Lu5BiTe4 (space group Immm, no. 71) | HSE06 | volume: 27.9 Å³/atom
Ca2Au2Ga3Al (space group Cm), at 2 GPa | r2SCAN | volume: 19.1 Å³/atom